formula & space group & system & functional & remark & result \\
\hline
(101) surface of α-cristobalite SiO₂ with 4.9 Q³ silanols/nm² & - & band of the O-H stretch of OH bonded to Si (one mode per cell) at the reacting site after the step O-H* + SiMe3(NMe2) → O-SiMe3* + HNMe2, A_cell = 1.6 nm² & r2SCAN+rVV10 & not checked against measurements; the product may have lower forms & IR band intensity per simulation cell (electric field along the surface normal) 14 km/mol \\
corundum-type Ga₂O₃ & - & Fe incorporated on the Ga sublattice, q = +2, S = 3/2, n_def = 1×10²⁰ cm⁻³, without phonon–carrier scattering, orientational average & PBEsol (partly with r2SCAN force constants) + T-matrix and Boltzmann transport & the same calculation in r2SCAN missed its lab check on dopants that give free carriers; the defect's scattering is probably a little low; leaves out scattering by the defect's spin or reorientation & phonon thermal conductivity at room temperature with defect-induced force-constant changes but no mass difference 13.8 W/m-K \\
the gas-phase dissociative electron attachment e⁻ + Ru(CO)4(py) → Ru(CO)4⁻ + pyridine & - & py: pyridine & ωB97M-V//ωB97X-D3(BJ) & not checked against measurements & 0 K thermochemical threshold energy -0.67 eV \\
β-phase Si₃N₄ (0001) surface functionalized with chlorine at 6.0 atoms/nm² and NH at 6.0 groups/nm² & - & etch step (*N)2(*NH)SiCl + HF(g) + H2O(g) → (*N)2(*NH)SiF + HCl(g) + H2O(g) (HF replacing Cl, with H2O as the proton's relay), 1.50 nm² slab model & r2SCAN+rVV10 & so low a frequency is only rough & lower limit of the transition-state imaginary vibrational frequency 155 cm^-1 \\
the transition state for diffusion of C into the N-terminated ε-TaN(10-11) surface & - & 1.2 C atoms/nm², between its most stable site on the surface and that up to 2.15 Å deep & rev-vdW-DF2 & - & maximum displacement of the host atoms 1.33 Å; energy cost of distorting the host lattice 3.55 eV \\
clean MgO(100) & - & Cl atom (in Cl3Si; bonded to Si, and to Mg of the surface; Cl-Si 2.07 Å, Cl-surface Mg 2.68 Å) of the adsorbed product of the step Si2Cl6 → SiCl3* + SiCl3* (SiCl3 = trichlorosilyl), surface coverage 0.71 nm⁻² & PBEsol ΔSCF on r2SCAN+rVV10 geometries & not checked against measurements; the product may have lower forms & Cl 2p3/2 XPS chemical shift referenced to the Cl atom bonded to Si in the free Si₂Cl₆ molecule -1.50 eV \\
monoclinic HfO₂ & #14 & defect pair of Mg incorporated on the Hf sublattice and Sc incorporated on the Hf sublattice, most stable geometry for each charge state & HSE & the supercell may bias an open shell's anisotropy; not checked against measurements & ΔE_f (q = 0) at a hydrostatic volume change ΔV/V_0 = -1.5% 22 meV; ΔE_f (q = 0) at a hydrostatic volume change ΔV/V_0 = +1.5% -10 meV; change in defect formation energy at -2% biaxial strain in the (001) plane for charge state 0 -29 meV; change in defect formation energy at +2% biaxial strain in the (001) plane for charge state 0 -66 meV; ΔE_f (q = 0) at -1% strain under uniaxial stress along [100] 55 meV; ΔE_f (q = 0) at +1% strain under uniaxial stress along [100] -54 meV \\
dissociation of adsorbed HfNF₃ into adsorbed HfF₃ and N on Hf/N-terminated HfN(100) & - & - & harmonic transition-state theory on rev-vdW-DF2 & this method missed its lab check on barriers; the saddle has no imaginary mode on a rigid slab & base-10 logarithm of the forward reaction rate constant in s⁻¹ at 200 °C -19.9; base-10 logarithm of the forward reaction rate constant in s⁻¹ at 300 °C -14.1; base-10 logarithm of the forward reaction rate constant in s⁻¹ at 400 °C -10.0; lg(k_rev/s⁻¹) at 300 °C, site-normalised, unit coverages 8.1 \\
amorphous oxide with a metal composition of In:Ga:Zn = 1:2:1 & - & O atom (bonded to 2 Ga and 1 Zn; 3.43 Å from the defect) at an O vacancy (charge 0; the missing O was bonded to 2 Ga and 1 Zn; nearest metals Ga at 1.6 Å, Ga at 1.9 Å, Zn at 2.6 Å, Ga at 3.0 Å and Ga at 3.1 Å) & LAK on r2SCAN geometries & such values missed their lab check; a learned potential made the glass & ¹⁷O QCC (C_Q) 5.07 MHz \\
clean TiN(100) & - & I atom (in I3Si; bonded to Si) of reacted SiI4 (split into I3Si (on Ti) and I (on Ti)), surface coverage 0.86 nm⁻² & r2SCAN+rVV10 & other products may be lower & I–Si bond length 2.48 Å; perpendicular height above the outermost heavy atom of the adsorbate-free substrate 4.4 Å \\
dimerized Si(100) (2×1) with a monolayer of F, one on each dimer atom & - & N atom (in C6H16NSi; bonded to 2 C and Si) of reacted SiH3(NiPr2) (split into C6H16FNSi (with F from the slab, with no bond to the surface) and H (on Si)), surface coverage 0.85 nm⁻² & HSE06 ΔSCF on r2SCAN+rVV10 geometries & not checked against measurements; other products may be lower & N 1s binding energy shift relative to N bonded to 2 C and Si in gas-phase SiH₃(NiPr₂) 0.16 eV \\
B1-MgO/B1-ZnO (110) superlattice & - & 3 and 1 cation planes in turn, stress-free, space group Pmmm & r2SCAN+rVV10 & not checked against measurements & calculated E_g 3.80 eV \\